r2SCAN+rVV10 gives the reaction HCl(g) → HCl(surface, split or whole) on mono-H-terminated Si(100)-(2×1) (one H bonded to each dimer atom) following adsorption of 0.8 HCl per nm² (cell area 1.18 nm²) (remark: this method missed its lab check on metals; a rebuilt layer, which a real surface needn't reach) a mean reaction energy (from zero up to this coverage) of -1.05 eV.

r2SCAN+rVV10 predicts that the reaction 1/2 Br2(g) → Br(surface) on clean Cu(100) surface after uptake of 3.9 Br atoms/nm² (cell area 1.01 nm²) (remark: this method missed its lab check) has a mean reaction energy (from zero up to this coverage) of -2.40 eV and a mean reaction energy (from 1.0 per nm² up to this coverage) of -2.41 eV.

RPBE//r2SCAN+rVV10 predicts that the reaction HCl(g) → Cl(surface) + 1/2 H2(g) on clean Al(110) surface after uptake of 2.2 Cl atoms/nm² (cell area 0.90 nm²) (remark: r2SCAN+rVV10 missed its lab check) has a mean reaction energy (from zero up to this coverage) of -1.24 eV.

RPBE//r2SCAN+rVV10 predicts that the reaction O(surface) + 2 HBr(g) → 2 Br(surface) + H2O(g) on initially clean monoclinic HfO2(-111) with 6.9 O per nm² each replaced by 2 Br (cell area 1.31 nm²) (remark: not checked against measurements; a rebuilt layer, which a real surface needn't reach) has a mean reaction energy (from zero up to this coverage) of -0.01 eV and a mean reaction energy (from 5.3 per nm² up to this coverage) of 0.67 eV.

HSE06//r2SCAN+rVV10 gives the reaction N(g) → N(surface) on initially bare Ge(100), with buckled dimers (p(2×2)), after adsorbing 9.4 N per nm² (1.28 nm² cell) (remark: r2SCAN+rVV10 missed its lab check on metals; a rebuilt layer, which a real surface needn't reach) a mean reaction energy (from zero up to this coverage) of -4.64 eV.

rev-vdW-DF2//r2SCAN+rVV10 gives the reaction HCl(g) → Cl(surface) + 1/2 H2(g) on clean (100) surface of cubic TaN after uptake of 5.2 Cl atoms/nm² (cell area 0.77 nm²) (remark: not checked against measurements; r2SCAN+rVV10's magnetism here may be an artefact; the starting surface has a lower form) a mean reaction energy (from zero up to this coverage) of -1.83 eV.

rev-vdW-DF2//r2SCAN+rVV10 gives the reaction O(surface) + 2 HBr(g) → 2 Br(surface) + H2O(g) on anatase-phase TiO2(101) slab, bare at the start, after O → 2 Br replacement at 3.4 O sites per nm² (cell area 1.16 nm²) (remark: not checked against measurements) a mean reaction energy (from zero up to this coverage) of -0.76 eV and a mean reaction energy (from 2.6 per nm² up to this coverage) of -0.18 eV.

HSE06//r2SCAN+rVV10 gives the reaction Cl(g) → Cl(surface) on initially bare β-Si3N4(10-10), after adsorbing 9.1 Cl per nm² (1.32 nm² cell) (remark: not checked against measurements; a rebuilt layer, which a real surface needn't reach) a mean reaction energy (from zero up to this coverage) of -2.81 eV.